| Crystal | Symmetry | Theory | Result |
|---|---|---|---|
| Ca6InGa | I4/mmm | r2SCAN meta-GGA | magnitude of e²qQ/h at the Ga site 9.17 MHz; highest ν_NQR(Ga) 4.59 MHz |
| La11In6Si4 | I4/mmm | r2SCAN meta-GGA | La 5d partial density of states at the Fermi level per eV per La atom 0.71; La 4f partial density of states at the Fermi level per eV per La atom 0.066; In 5s partial density of states at the Fermi level per eV per In atom 0.029; In 5p partial density of states at the Fermi level per eV per In atom 0.60; Si 3p partial density of states at the Fermi level per eV per Si atom 0.22 |
| tetragonal Ca₂Pd₄Ge₃Si | P4̄m2 | r2SCAN meta-GGA | calculated band gap Eg 0.00 eV |
| AgPdSe2 | R3m | r2SCAN meta-GGA | R(450 nm) 51 %; R(550 nm) 48 %; R(633 nm) 47 %; R(650 nm) 48 % |
| orthorhombic FrBaPS₄ | Pnma | r2SCAN+rVV10 | average Bader charge of Fr 0.84 e; average Bader charge of Ba 1.53 e; average Bader charge of P 1.61 e; average Bader charge of S -0.99 e |
| tetragonal intermetallic Ca₅PdPt₂ | I4/mcm | r2SCAN meta-GGA | shear modulus of elasticity 19.2 GPa; E-modulus 50.5 GPa; Poisson coefficient 0.32; calculated density 5.61 g/cm3; incompressibility K 46.0 GPa; A^U 0.26 |
| orthorhombic intermetallic Ca₂Ni₃Al₉ | Cmcm | r2SCAN meta-GGA | real permittivity ε′ at 633 nm 12; imaginary dielectric function ε2(633 nm) 35 |
| K3TbSi2O7 | P63/mcm | r2SCAN shifted to the HSE06 gap | long-wavelength refractive index 1.61; high-frequency relative permittivity 2.59; refractive index at 589 nm 1.62; long-wavelength birefringence 0.001; Δn at 589 nm 0.002; Abbe number (νd) 61 |
| Rb4SiS4 | P42/nmc | r2SCAN+rVV10 | average atomic basin volume of rubidium from Bader analysis 29.4 Å^3; average atomic basin volume of silicon from Bader analysis 5.7 Å^3; average atomic basin volume of sulfur from Bader analysis 38.5 Å^3 |
| triclinic SrNb(BO₃)₂ | P1̄ | r2SCAN meta-GGA | hole mass mh at 19 degrees from [11̄1] 3.5 m₀; hole mass mh at 10 degrees from [11̄1̄] 6.8 m₀; hole mass mh at 16 degrees from [111̄] 30 m₀ |
| rhombohedral calcium platinum boride Ca₃Pt₇B₂ | R3̄m | r2SCAN meta-GGA | ρλ along the worst axis 40.1 ×10⁻¹⁶ Ω m² |
| tetragonal scandium platinum aluminum silicide Sc₂Pt₄AlSi₃ | P4̄m2 | r2SCAN meta-GGA | DOS at the Fermi level (SOC included) 0.48 per eV per atom; cohesive energy with SOC 5.68 eV atom⁻¹ |